Calculated properties

formula  space group  case  method  remark  result  experiment
reaction Ir(C2H4)2(Cp)* → Ir(C2H4)2* + (Cp)* on Ir(211) precovered with 1.6 (Cp) per nm²  -  slab cell with a surface area of 1.82 nm²  harmonic transition-state theory on r2SCAN+rVV10//rev-vdW-DF2  the same calculation in rev-vdW-DF2 missed its lab check on clean surfaces' barriers; an adsorbate's ring lies on the surface, and has nearly left its metal; the barrier may be too high, as the path starts above the reactants' lowest state; the saddle has no imaginary mode on a rigid slab; may be too fast, as any rise to the separated fragments isn't counted  base-10 logarithm of the forward reaction rate constant in s⁻¹ at 200 °C 11.1; base-10 logarithm of the forward reaction rate constant in s⁻¹ at 300 °C 11.4; base-10 logarithm of the forward reaction rate constant in s⁻¹ at 400 °C 11.7  -
lone Nb ad-atom on Au(111)  -  -  r2SCAN+rVV10  -  adatom–Au bond length (shortest) at the lowest-barrier diffusion transition state 2.59 angstrom; height above the topmost atom of the clean surface at the saddle point of the lowest-barrier hop 1.85 angstrom; Bader charge at the transition state of the lowest-barrier hop 1.07 e; abs(μ_spin) on the adatom (Hirshfeld, easiest-hop saddle) 2.48 μ_B  -
amorphous SiO2 with 2.1 OSiMe3 and 2.1 OH per nm²  -  recoil ejection of Si(OH)2 from the surface, kick along the outward normal to the group Si(OH)2 as a whole, which has 2 Si-O bonds to the surface and whose Si lies 4.83 Å below the highest atom, 1.45 nm² cell at 0 K, one trajectory after a recoil of 17.43 eV, the departing fragment being the kicked atoms with any ligands that hung on them, less any that have broken away  r2SCAN molecular dynamics  may be off, as the trajectory didn't conserve energy well; a learned potential made the glass  μ of the departing fragment within its integration spheres at 86.69 fs 0.00 μ_B; μ of the departing fragment within its integration spheres at 110.51 fs 0.00 μ_B; μ of the departing fragment within its integration spheres at 138.64 fs 0.00 μ_B; μ of the departing fragment within its integration spheres at 182.37 fs 0.00 μ_B; μ of the departing fragment within its integration spheres at 226.12 fs 0.00 μ_B; μ of the departing fragment within its integration spheres at 284.26 fs 0.00 μ_B  -
FeF3(01-12) at its fivefold site  -  reaction Fe(acac)3* → Fe vacancy + Fe(acac)3(g) at a top Fe atom (originally bonded to 5 F), 1.33 nm² cell  r2SCAN+rVV10  not checked against measurements; a state may be metastable; another spin state is close in energy; crowded by its periodic images  desorption energy (E_des) of the etch product 3.42 eV  -
Ni54Al36N10 (amorphous)  -  rapid quench from the liquid, moments initialised ferromagnetically  LDA on PBEsol geometries  a learned potential made the glass  average size of the atomic magnetic moments 0.00 μ_B; largest per-atom magnetic moment in magnitude 0.00 μ_B  -
hydroxylated monoclinic HfO2(-111) surface (2.3 terminal OH/nm², 2.3 bridging OH/nm²)  -  surface Hf atom (bonded to 6 O, and to O of the adsorbate; 1.6 Å below the adsorbate-free surface's top heavy atom; one of 2 alike) beside the adsorbed product of the step O-Ti(OiPr)3* + H2O → O-Ti(OH)(OiPr)2* + iPrOH (earlier: Ti(OiPr)4 binds at O-H and loses OiPr as iPrOH), θ = 0.76 nm⁻²  PBEsol ΔSCF on r2SCAN+rVV10 geometries  its lab check passed, but had no case like this; its calibration, in a metal, may not carry over; the product may have lower forms; less sure for a transition metal in a compound  Hf 4f7/2 binding energy (referenced to the vacuum level of the adsorbate-free surface, calibrated to one measured line) 21.09 eV  -
outward diffusion of B at the Mo/Si-terminated tetragonal MoSi2(110) surface  -  1.9 B atoms/nm², from its most stable site up to 2.15 Å deep to that on the surface  r2SCAN+rVV10 on rescaled rev-vdW-DF2 geometries  not checked against measurements; metastable, as a structure with a displaced host atom lies lower; the highest saddle may be that of a move along the surface; the saddle leads to a state with a displaced host atom  overall classical barrier height (ZPE excluded) 0.20 eV  -
shorted metal-ferroelectric-metal structure of Pca2_1 Hf0.5Zr0.5O2(001) with Ru(0001) as top and bottom electrodes  -  t_FE = 8 cation layers, ordered cations, hcp-Ru strained to the FE lattice, abrupt monodomain model, P vs. cubic fluorite  LDA on r2SCAN+rVV10 geometries  the same calculation in r2SCAN+rVV10 missed its lab check; the electrode is strained by up to 5.9%; includes any change in the interface's bonding  change in electron Schottky barrier height on polarization reversal (P away from minus toward the electrode) -0.44 eV  -
GaN(10-10) surface carrying 12.2 adsorbed hydrogen atoms per nm², with no adsorbates beforehand  -  reaction 1/2 H2(g) → H(surface), 0.99 nm² slab cell  HSE06//r2SCAN+rVV10  not checked against measurements  avg. reaction energy, zero to current coverage -0.94 eV; mean energy change of the reaction on going from 8.1 nm⁻² to this coverage -0.88 eV  -
an In dangling bond (backed by two As and one O) near the interface of Al2O3 on In-terminated InAs(001)  -  0.5 Å into the InAs from interface 2, the lower cation-terminated (001) face of InAs against Al2O3, Fermi level at the VBM of InAs, against H2 molecules  HSE06  one site in one model; a nearby site is lower; a lower state of another sort isn't counted; not checked against measurements  formation energy relative to the H-passivated site (q = +1) -0.88 eV  -
reaction SiH3N(CH3)2* → N(CH3)2* + SiH3* on Si-terminated IrSi(011) (axes b < a < c) precovered with 5.1 F per nm²  -  slab cell with a surface area of 1.57 nm²  harmonic transition-state theory on optB88-vdW//rev-vdW-DF2  the same calculation in rev-vdW-DF2 missed its lab check on clean surfaces' barriers; the surface itself rearranges; any barrier to entering the layer is left out; only an estimate, as no saddle converged; may be too fast, as any rise to the separated fragments isn't counted  log10(s_r) at 300 °C, with s_r the reactive sticking coefficient without blocking by the layer -3.5  -
non-crystalline GeO2  -  one He atom  PBE0-D3(BJ) on r2SCAN+rVV10 geometries  not checked against measurements; a learned potential made the glass  median permeation activation energy E_P (5 cells, maximum along the most favorable pathway through the glass, measured from the free gas) 0.20 eV; median diffusion activation energy E_D (5 cells, maximum along the most favourable pathway through the glass, measured from the most stable site) 0.24 eV  -
Mo2N  I41/amd  Fe migration by the interstitial mechanism  PBEsol on r2SCAN geometries  -  Fe magnetic moment at the saddle point 0 μ_B  -
otherwise H-covered diamond(110)  -  reaction NH3(g) → NH2* + H* (dissociative adsorption) at two bonded surface atoms (bare C and bare C), 1.07 nm² cell  ωB97M-V//r2SCAN+rVV10  not checked against measurements  precursor-state adsorption energy before reaction (negative = bound) -0.25 eV; reaction energy relative to the separated reactants -2.31 eV  -
zircon (ZrSiO4)  -  complex of a substitutional aluminum impurity at the silicon site and an interstitial hydrogen atom, charge -1, spin 1/2, about C1 symmetry, nucleus: Si with 4 O at 1.62 to 1.63 Å, 2.98 Å from the atom with the most spin  r2SCAN on HSE06 geometries  this charge is never the stable one  N↑ − N↓ in the atom's Voronoi cell 0.000 electrons  -
indium gallium oxide (amorphous, 3 In per 1 Ga)  -  O atom (bonded to 3 In and 1 Ga; 3.58 Å from the defect) at an O vacancy (charge +2; the missing O was bonded to 4 In; nearest metals In at 2.1 Å, In at 2.2 Å, In at 2.4 Å, In at 2.6 Å and In at 3.5 Å)  LAK on r2SCAN geometries  such values missed their lab check; a learned potential made the glass; the structure isn't a minimum in HSE06  C_Q (e²qQ/h) of ¹⁷O -2.11 MHz  -
Co  P63/mmc  (2-1-10) surface, unreconstructed, terrace ending in a close pair of planes, vicinal to (10-10), second lowest-energy edge termination in PBEsol, whose least coordinated atom is Co with 5 neighbours  LDA on rescaled PBEsol geometries  not checked against measurements  work function 4.5 eV  Co (phase not stated): work function 5 eV (clean surface in vacuum)
bare GaAs(110)  -  etch step PF3(g) → F (on 1 Ga) + PF2 (on 1 As) (PF3 breaking its P-F bond), 1.35 nm² cell  RPBE//r2SCAN+rVV10  not checked against measurements  adsorption energy of the pre-reaction complex (negative if exothermic) 0.15 eV; reaction energy from separated reactants to product 0.50 eV  -
clean Rh(111) surface  -  band of the antisymmetric C-H stretch of CH3 bonded to three Rh (2 modes per cell) at the reacting site after the step InMe3 → InMe2* + Me*, 1.0 nm² per periodic cell  r2SCAN+rVV10  such values missed their lab check in r2SCAN+rVV10; the product may have lower forms  min. harmonic freq. in the band 2818 1/cm; harmonic frequency ω of the band's highest-frequency mode 2834 1/cm  -
TaN  P-6m2  Bi migration by the vacancy mechanism, on Ta's site, paired with a vacancy of Ta  RPBE on r2SCAN geometries  not checked against measurements; a structure wasn't relaxed in its final electronic state  solute–vacancy binding enthalpy at 0 K (positive when the pair is bound) 0.87 eV  -
Hf migration along the Σ5 (210)[001] symmetric tilt grain boundary in fcc Cu  -  -  r2SCAN  this method missed its lab check  E(substitutional Hf) − E(most stable Hf state there) 0.29 eV; excess energy of the Hf_Cu–V_Cu defect complex over the most favorable Hf state there 0.00 eV; ΔE_int for Hf (interstitial or interstitialcy, relative to the most stable Hf state there) 0.39 eV  -
lone Ga ad-atom on Ni(111)  -  -  transition-state theory on RPBE  the same calculation in r2SCAN+rVV10 missed its lab check on barriers; only a scale, as the barrier is under 3 kT  hop frequency per pathway in the easiest direction at 25 °C 1.7e+11 s⁻¹; hop frequency per pathway in the easiest direction at 100 °C 2.6e+11 s⁻¹; hop frequency per pathway in the easiest direction at 250 °C 4.2e+11 s⁻¹; hop frequency per pathway in the easiest direction at 400 °C 5.6e+11 s⁻¹  -
indium gallium oxide (amorphous, 2 In per 1 Ga)  -  In atom (bonded to 5 O; 2.49 Å from the defect) at interstitial H (charge +1; as a hydroxyl; nearest metals In at 2.5 Å, In at 2.5 Å, In at 2.8 Å, In at 3.0 Å and In at 3.1 Å)  LAK on r2SCAN geometries  such values missed their lab check, which had only other elements; a learned potential made the glass; the sign means little, as η is near 1  ¹¹⁵In nuclear quadrupole coupling constant (C_Q) 106 MHz  -
Si(001)–SiO2 interface  -  Si atom (bonded to 3 O at 1.60 to 1.62 Å and 1 Br at 2.20 Å; bonded to the added Br; 3.2 Å into the amorphous SiO2 from the interface) at a Si dangling bond (backed by three O) with added Br (charge 0; 2.9 Å into the amorphous SiO2 from the interface) in a stack  PBEsol ΔSCF on HSE06 geometries  atoms' shifts narrowly missed their lab check; one small model of the interface; the frozen core made Si's shifts 12% too large in test molecules  ΔE_B(Si 2p) relative to the same atom in the defect-free system 0.69 eV; Si 2p initial-state shift referenced to the same atom without the defect 0.97 eV; final-state contribution to the Si 2p core-level shift relative to the same atom without the defect -0.28 eV  -
aqueous-phase ligand substitution step [TiO(H2O)5]²⁺ + C6H5NO2 ⇄ [TiO(C6H5NO2)(H2O)4]²⁺ + H2O  -  ligand, in any protonation state: picolinate  r2SCAN-D4/SMD//B3LYP-D4 with no outer waters  not checked against measurements, and ωB97M-V/SMD's mean absolute error on binding constants is 9.3 log units  logarithm of the equilibrium constant (log_10 K) at 25 °C 4.9  -
wurtzite ZnO co-doped with Na (8.33% of cation sites) and B (8.33% of cation sites)  -  zero pressure, one Zn40Na4B4O48 SQS  r2SCAN+rVV10  not checked against measurements  static relative permittivity ε_r normal to c at constant strain 9.02; clamped static relative permittivity along the c axis 10.21  -
germanium  -  complex of substitutional indium and substitutional indium, net magnetization 1 μB (q = -1), 0 μB (q = -2)  DD-r2SCAN  the pair isn't bound at some charges  trap level E_t − E_v (−/2−) 0.57 eV; trap depth E_c − E_t (−/2−) 0.14 eV  -
HfAu3  Pmmn  (110) top surface, current in that plane and perpendicular to [001], single crystal with fully diffuse surfaces, with the a axis shorter than b  r2SCAN + a Boltzmann size-effect model  not checked against measurements; its bulk resistivity comes from a calculation that missed its lab check  resistivity of a 5 nm wide square wire at 295 K 33.9 μΩ·cm; resistivity of a 10 nm wide square wire at 295 K 25.4 μΩ·cm; resistivity of a 20 nm wide square wire at 295 K 21.2 μΩ·cm  -
wurtzite BeO  P63mc  interstitial H, net spin 1 μB at charge 0 and 0 μB at charge -1  HSE06  one charge is never the lowest (negative U); such values missed their lab check  ΔE_rel at q = 0, initial geometry q = -1 2.42 eV; Huang–Rhys S of the final charge state 0 after a vertical transition at the geometry of charge state -1 25; effective mode energy in charge state 0, one-dimensional 0/-1 configuration coordinate 92 meV; ΔE_rel at q = -1, initial geometry q = 0 2.51 eV; Huang–Rhys S of the final charge state -1 after a vertical transition at the geometry of charge state 0 25; effective mode energy in charge state -1, one-dimensional 0/-1 configuration coordinate 98 meV  -
bare CoSi2(111), ending in a Si-Co-Si trilayer  -  ordered monolayer of the amine C12H27N (R-NH2 → RNH2*, R = dodecyl), areal density 3.28 nm⁻², 2-molecule supercell  optB88-vdW on rev-vdW-DF2 geometries  not checked against measurements  grafting energy per molecule from the vapour onto the ungrafted surface (favourable when negative) -2.10 eV  -
1T-PtSe2-monolayer-supported Pt4 cluster  -  most stable configuration found, no reaction with the surface  PBEsol  the same calculation in r2SCAN+rVV10 missed its lab check; rests on an intact structure that is metastable against reacting with the surface; the program warned about an electronic state  cohesive energy per atom of the adsorbed cluster, including its bonding to the surface, vs. free atoms (positive = bound) 4.41 eV  -
IGZO  P2/m, #10  oxygen-site vacancy, Ga and Zn ordered in rows, charge +1, spin 1/2, on the O site with 3 In and 1 Zn at a mean 2.12 Å, about Cs symmetry, nucleus: In with 5 O at 2.12 to 2.22 Å, 3.42 Å from the atom with the most spin, mean of 2 alike  r2SCAN on HSE06 geometries  this charge is never the stable one  e²Qq/h of ¹¹⁵In 211 MHz; N↑ − N↓ in the atom's Voronoi cell 0.119 electrons  -